{"compound": "polar orthorhombic HfO2 (space group Pca2_1) with 12.5% of the cations replaced by Gd and 12.5% by Ta", "system": "fully relaxed Hf24Gd4Ta4O64 supercell, one special quasi-random structure", "method": "DFT (r2SCAN)", "remark": "not checked against measurements", "unit-cell edge length a [Å]": 5.276, "b-axis lattice parameter [Å]": 5.067, "c-axis length [Å]": 5.096}
{"compound": "dissociative ionization of gaseous Si(SiH3)Cl3 into Si(SiH3)Cl2 + Cl⁺ + 2 e⁻ by electron impact", "method": "r2SCAN-D4//ωB97X-D3(BJ)", "remark": "not checked against measurements", "reaction threshold energy from thermochemistry at 0 K [eV]": 17.52}
{"compound": "InGaZnO4 with an amorphous structure", "system": "O atom (neighbours Zn at 1.97 Å (which has 4 O), Zn at 2.04 Å (3 O), Zn at 2.07 Å (4 O), In at 2.13 Å (5 O); 2.78 Å from the defect) at an O vacancy (charge 0; the missing O was bonded to 1 Ga and 2 Zn; nearest metals Zn at 1.6 Å, Ga at 1.7 Å, Zn at 1.8 Å, Zn at 2.7 Å and Zn at 3.3 Å), broadening of 1 eV, energy axis shifted so the ZnO peak matches experiment", "method": "r2SCAN with a full core hole", "remark": "such values missed their lab check; a learned potential made the glass", "E_peak (O K-edge XAS, peak 5 of 5) [eV]": 545.8}
{"compound": "dried amorphous SiO2 surface with strained, exposed Si and a free OH density of 1.4 nm⁻²", "system": "C atom (in CH3; bonded to 3 H, and to Si of the surface) of reacted AlMe2Cl (split into CH3AlCl (on O) and CH3 (on Si)), adsorbed at a surface density of 0.69 × 10¹⁴ per cm²", "method": "r2SCAN ΔSCF on r2SCAN+rVV10 geometries", "remark": "its lab check passed, but had no case like this; one small patch, and a learned potential made the glass; the surface is metastable, as it has a lower form; other products may be lower", "EB(C 1s) (adsorbate-free surface E_vac = 0, calibrated to one experimental line) [eV]": 290.52}